Simulation summary

We ran r²SCAN on a neutral N-site vacancy (site 1 of 3) in rhombohedral Hf₄N₃ [R3m, no. 160] (supercell of 28 atoms) and found that its density of states within about 0.4 eV of the Fermi energy is 0.414 states/eV per atom.

When hexagonal Ta₂VN₃ [P6̄, no. 174] is calculated with LDA, the density of states within about 0.4 eV of the Fermi energy is 0.282 states/eV per atom.

When the (010) surface of Ge2STe [Cm] (6.0 Å film) is calculated with HSE06@PBE, the calculated band gap E_g is 1.25 eV.

We ran PBEsol+D3(BJ) on a neutral Se-on-Sb antisite (next to 3 Se and 3 Te) in a sheet of BiSb3Se3Te3 (20-atom cell) (remark: doubtful) and found that its electron work function is 5.33 eV.

We ran PBEsol on monoclinic CrAlB₃ (010) [Cm, no. 8] (8.8-Å-thick slab) (remark: doubtful) and found that its E_surf is 2.74 J/m^2.

We ran LAK on YInN2 [I41/amd] and found that its calculated band gap E_g is 2.05 eV.

We ran PET-MAD-S 1.6 (machine-learned potential) on tetragonal Re₃Ir (100) [I4/mmm, no. 139] (7.7-Å-thick slab) and found that its E_surf is 3.76 J/m^2.

When rhombohedral KBiO₃ [R3̄c, no. 167] is calculated with SevenNet-l3i5 (machine-learned potential), the mean atomic volume is 15.5 Å³/atom.

When a neutral Ta-site vacancy (site 2 of 2) in monoclinic HfTa₄C₅ [C2/m, no. 12] (supercell of 30 atoms) is calculated with optB88-vdW, the density of states within about 0.4 eV of the Fermi energy is 0.251 states/eV per atom.

We ran r2SCAN+rVV10 on a 2D slab of Sc₃Sb₅Te₁₂ (remark: doubtful) and found that its ionization potential (IP) is 5.27 eV.

When the (110) surface of metacinnabar (HgS) (22.9-Å-thick slab) is calculated with PBEsol, the electron affinity is 5.38 eV.

When rhombohedral RuIr (112̄0) [R3̄m, no. 166] (8.1-Å-thick slab) is calculated with PBEsol, the calculated band gap E_g is 0.00 eV.

We ran PET-MAD-S 1.6 (machine-learned potential) on tetragonal ordered Ba₀.₂₅Ca₀.₇₅FCl [I4mm, no. 107] and found that its incompressibility is 48 GPa.

When a neutral Th-site vacancy in zircon-type ThSiO₄ (36 atoms per supercell, pure elements as reference) is calculated with r²SCAN, the ΔE_f is 20.15 eV.

We ran PBE+D3(BJ) on a P atom occupying a S lattice site (site 1 of 2) in rhombohedral WS₂ (substitution level 1/24) and found that its energy of substitution is 1.73 eV.

When monoclinic HfTi₃AuZn [Cm, no. 8] is calculated with WC (remark: doubtful: it includes the strain energy of another functional's geometry), the excess enthalpy over a mechanical mixture of C2/m Hf₄AuZn and C2/m Ti₄AuZn is 16.73 meV per atom.

When a Cd atom occupying an Al lattice site in tetragonal LiAlSi [P4/nmm, no. 129] (12.5% Cd substitution) is calculated with r²SCAN, the density of states within about 0.4 eV of the Fermi energy is 0.148 states/eV per atom.

When a Cd atom occupying an In lattice site in trigonal ordered In₀.₂₅Ga₀.₇₅S [P3m1, no. 156] (substitution level 1/4) is calculated with HSE03, the calculated largest eigenvalue gap in the neighborhood of the Fermi level is 1.576 eV and the calculated HOMO-LUMO gap is 0.000 eV.

When the (11-20) surface of Mg3ZnSe4 [R-3m] (5.7 Å film) is calculated with PBEsol, the electron work function is 4.60 eV.

When Ge substituting for Si (site 2 of 4) in Ti3IrSi4 [Pm] (25% Ge) is calculated with PBEsol (remark: doubtful: the average over energy may be far from the value at the Fermi level itself, and can even change the other way), the density of states within about 0.4 eV of the Fermi energy is 0.556 states/eV per atom.

We ran r²SCAN on S substituting for C (next to 3 Ge and 1 Si) in GeSi3C [P1] (1 in 6) and found that its density of states within about 0.4 eV of the Fermi energy is 0.132 states/eV per atom.

We ran PBE on the (0001) surface of 4H-Ge [P63/mmc] (19.7 Å film, hydrogen-capped) and found that its ionization potential (IP) is 4.23 eV.

We ran PBE on trigonal Ga₃P₂As [P3m1, no. 156] and found that its formation enthalpy is -0.39 eV per atom.

When the (100) surface of In3GaTe4 [I-42m] (12.4 Å film) is calculated with r²SCAN, the mean distance to the closest neighbouring atom is 2.875 Å, the film thickness t from the outermost nuclear positions is 11.44 Å and the shortest interatomic distance d_min is 2.627 Å.